{"formula": "zircon-type hafnium silicate", "case": "Si-site P neighboring Hf-site Ti, C1 geometry, q = -2", "xc": "r2SCAN", "mean distance from P to 3 O neighbours (for the defect's P) [Å]": 1.571, "net spin moment [μB]": 1}